| Formula | Space group | Functional | Result |
|---|---|---|---|
| KBe4B3O9 | #13 | r2SCAN | Bader volume averaged over K sites 17.7 Å3; Bader volume averaged over Be sites 1.4 Å3; Bader volume averaged over B sites 1.5 Å3; Bader volume averaged over O sites 14.2 Å3 |
| ScBaAs | #129 | r2SCAN+rVV10 | Bader volume averaged over Ba sites 44.0 Å3; Bader volume averaged over Sc sites 14.2 Å3; Bader volume averaged over As sites 41.0 Å3 |
| Nb5Ti | #12 | r2SCAN | Bader volume averaged over Ti sites 12.0 Å3; Bader volume averaged over Nb sites 19.0 Å3 |
| SnPb2Rb3Cl9 | #164 | r2SCAN+rVV10 | Bader volume averaged over Rb sites 33.7 Å3; Bader volume averaged over Pb sites 22.8 Å3; Bader volume averaged over Sn sites 20.8 Å3; Bader volume averaged over Cl sites 37.2 Å3 |
| zircon-type VYO4 | - | r2SCAN | Bader volume averaged over Y sites 12.0 Å3; Bader volume averaged over V sites 7.4 Å3; Bader volume averaged over O sites 15.1 Å3 |
| HgRb6O4 | #186 | r2SCAN | Bader volume averaged over Rb sites 25.4 Å3; Bader volume averaged over Hg sites 20.9 Å3; Bader volume averaged over O sites 18.9 Å3 |
| Cs3Te2S | P-62m | r2SCAN+rVV10 | Bader volume averaged over Cs sites 41.6 Å3; Bader volume averaged over Te sites 53.7 Å3; Bader volume averaged over S sites 36.1 Å3 |
| CuPt2Mg3Y3 | #189 | r2SCAN | Bader volume averaged over Y sites 16.7 Å3; Bader volume averaged over Mg sites 8.0 Å3; Bader volume averaged over Pt sites 38.7 Å3; Bader volume averaged over Cu sites 39.1 Å3 |
| SnPd5Mg4 | #123 | r2SCAN | Bader volume averaged over Mg sites 5.6 Å3; Bader volume averaged over Pd sites 24.5 Å3; Bader volume averaged over Sn sites 17.7 Å3 |
| Li3Zn2SbO6 | C2/m | r2SCAN | Bader volume averaged over Li sites 3.1 Å3; Bader volume averaged over Zn sites 8.6 Å3; Bader volume averaged over Sb sites 8.7 Å3; Bader volume averaged over O sites 13.3 Å3 |
| GaAu2Ca6 | #69 | r2SCAN | Bader volume averaged over Ca sites 19.0 Å3; Bader volume averaged over Au sites 53.0 Å3; Bader volume averaged over Ga sites 48.0 Å3 |
| CdAt2 | P-3m1 | r2SCAN+rVV10 | Bader volume averaged over Cd sites 19.9 Å3; Bader volume averaged over At sites 47.9 Å3 |
| TiK3F6 | #2 | r2SCAN+U | Bader volume averaged over K sites 20.0 Å3; Bader volume averaged over Ti sites 8.0 Å3; Bader volume averaged over F sites 16.8 Å3 |
| SnCe2Br8 | #12 | r2SCAN+rVV10 | Bader volume averaged over Ce sites 20.6 Å3; Bader volume averaged over Sn sites 23.4 Å3; Bader volume averaged over Br sites 35.6 Å3 |
| Sn3Pd2RhYLa2 | #38 | r2SCAN | Bader volume averaged over La sites 21.8 Å3; Bader volume averaged over Y sites 16.3 Å3; Bader volume averaged over Rh sites 21.5 Å3; Bader volume averaged over Pd sites 25.3 Å3; Bader volume averaged over Sn sites 24.9 Å3 |
| ZrSiSb | #129 | r2SCAN | Bader volume averaged over Zr sites 14.6 Å3; Bader volume averaged over Si sites 19.8 Å3; Bader volume averaged over Sb sites 26.8 Å3 |
| PaMnRa3S6 | #167 | r2SCAN+rVV10 | Bader volume averaged over Ra sites 30.1 Å3; Bader volume averaged over Mn sites 11.5 Å3; Bader volume averaged over Pa sites 22.1 Å3; Bader volume averaged over S sites 30.0 Å3 |
| Au6ZnIn | P4/mmm | r2SCAN | Bader volume averaged over Au sites 18.9 Å3; Bader volume averaged over Zn sites 11.7 Å3; Bader volume averaged over In sites 15.4 Å3 |
| Pd6SrGe4 | #187 | r2SCAN | Bader volume averaged over Sr sites 17.2 Å3; Bader volume averaged over Pd sites 17.7 Å3; Bader volume averaged over Ge sites 15.4 Å3 |
| MgCo6As2P2 | Amm2 | r2SCAN | Bader volume averaged over Mg sites 5.4 Å3; Bader volume averaged over Co sites 10.6 Å3; Bader volume averaged over As sites 17.3 Å3; Bader volume averaged over P sites 13.7 Å3 |
| FeO | C2/c | r2SCAN+U | Bader volume averaged over Fe sites 9.2 Å3; Bader volume averaged over O sites 11.4 Å3 |
| SnRh2Tl2S6 | #162 | r2SCAN | Bader volume averaged over Tl sites 30.9 Å3; Bader volume averaged over Rh sites 14.0 Å3; Bader volume averaged over Sn sites 15.1 Å3; Bader volume averaged over S sites 24.2 Å3 |
| GaSrBa2 | #123 | r2SCAN | Bader volume averaged over Ba sites 37.8 Å3; Bader volume averaged over Sr sites 65.0 Å3; Bader volume averaged over Ga sites 47.5 Å3 |
| PuLi3Se3 | #148 | r2SCAN | Bader volume averaged over Li sites 3.9 Å3; Bader volume averaged over Pu sites 21.7 Å3; Bader volume averaged over Se sites 42.3 Å3 |
| Pt4Ru5 | #139 | r2SCAN | Bader volume averaged over Ru sites 13.1 Å3; Bader volume averaged over Pt sites 15.8 Å3 |
| PdCo5La12 | #12 | r2SCAN+rVV10 | Bader volume averaged over La sites 32.7 Å3; Bader volume averaged over Co sites 24.7 Å3; Bader volume averaged over Pd sites 31.3 Å3 |
| In3AgPdNiGd3 | #174 | r2SCAN | Bader volume averaged over Gd sites 18.6 Å3; Bader volume averaged over Ni sites 17.7 Å3; Bader volume averaged over Pd sites 25.6 Å3; Bader volume averaged over Ag sites 26.3 Å3; Bader volume averaged over In sites 24.4 Å3 |
| C17H14O7 | P-1 | r2SCAN+rVV10 | Bader volume averaged over C sites 9.0 Å3; Bader volume averaged over H sites 5.5 Å3; Bader volume averaged over O sites 15.2 Å3 |
| NiSc3Ge2 | #62 | r2SCAN | Bader volume averaged over Sc sites 12.2 Å3; Bader volume averaged over Ni sites 18.4 Å3; Bader volume averaged over Ge sites 28.2 Å3 |
| ZnAuAg4 | #38 | r2SCAN | Bader volume averaged over Ag sites 16.9 Å3; Bader volume averaged over Au sites 19.3 Å3; Bader volume averaged over Zn sites 14.1 Å3 |
| Y3WC3 | Cmcm | r2SCAN | Bader volume averaged over Y sites 14.9 Å3; Bader volume averaged over W sites 21.9 Å3; Bader volume averaged over C sites 18.0 Å3 |
| Ba5Ga5Bi | P-6m2 | r2SCAN | Bader volume averaged over Ba sites 30.5 Å3; Bader volume averaged over Ga sites 26.5 Å3; Bader volume averaged over Bi sites 60.8 Å3 |